Simulation summary

At the r2SCAN+rVV10 on rescaled rev-vdW-DF2 geometries level, a subsurface C interstitial at the Ir(211) stepped surface (C areal density 1.4 nm⁻², energetically preferred site between 2.15 and 4.3 Å deep) (remark: the same calculation in rev-vdW-DF2 missed its lab check on pure metals) shows an absorption energy (C taken from gaseous CH4 minus 2 H2, negative if exothermic) of 3.83 eV and an energy relative to C on the surface of 2.50 eV.

According to RPBE on rescaled rev-vdW-DF2 geometries, subsurface interstitial H under the Al/Ni-terminated NiAl(110) surface (1.4 H atoms/nm², most stable site 2.15 to 4.3 Å deep) (remark: the same calculation in rev-vdW-DF2 missed its lab check on pure metals) has an absorption energy (H taken from gaseous ½ H2, negative if exothermic) of 0.89 eV and an energy relative to H on the surface of 1.10 eV.

At the RPBE on rescaled rev-vdW-DF2 geometries level, subsurface B interstitial in Cu(111) (B areal density 2.0 nm⁻², energetically preferred site between 2.15 and 4.3 Å deep) (remark: the same calculation in rev-vdW-DF2 missed its lab check on pure metals) shows an absorption energy (B taken from gaseous BH3 minus 3/2 H2, negative if exothermic) of 0.75 eV and an energy relative to B on the surface of -0.46 eV.

At the r2SCAN+rVV10 on rescaled rev-vdW-DF2 geometries level, subsurface interstitial Si under the Rh(111) surface (1.8 Si atoms/nm², most stable site 2.15 to 4.3 Å deep) (remark: the same calculation in rev-vdW-DF2 missed its lab check on pure metals; the slab may have a lower magnetic state; metastable, as a structure with a displaced host atom lies lower) shows an absorption energy (Si taken from solid Si, negative if exothermic) of 1.60 eV and an energy relative to Si on the surface of 2.92 eV.

At the r2SCAN+rVV10 on rescaled rev-vdW-DF2 geometries level, subsurface P interstitial in Al(111) (P areal density 2.0 nm⁻², energetically preferred site between 2.15 and 4.3 Å deep) (remark: the same calculation in rev-vdW-DF2 missed its lab check on pure metals; a host atom moved far off its site; metastable, as a structure with a displaced host atom lies lower) shows an absorption energy (P taken from gaseous PH3 minus 3/2 H2, negative if exothermic) of 1.66 eV and an energy relative to P on the surface of 2.59 eV.

At the r2SCAN+rVV10 on rescaled rev-vdW-DF2 geometries level, subsurface N interstitial in Mo(111) (N areal density 1.9 nm⁻², energetically preferred site between 2.15 and 4.3 Å deep) (remark: the same calculation in rev-vdW-DF2 missed its lab check on pure metals) shows an absorption energy (N taken from gaseous NH3 minus 3/2 H2, negative if exothermic) of 1.03 eV and an energy relative to N on the surface of 1.66 eV.

According to BEEF-vdW on rescaled rev-vdW-DF2 geometries, subsurface B interstitial in Ta(110) (B: 1.6 at./nm², strongest-binding site ≤ 2.15 Å deep) (remark: the same calculation in rev-vdW-DF2 missed its lab check on pure metals) has an absorption energy (B taken from gaseous BH3 minus 3/2 H2, negative if exothermic) of -1.03 eV and an energy relative to B on the surface of -0.06 eV.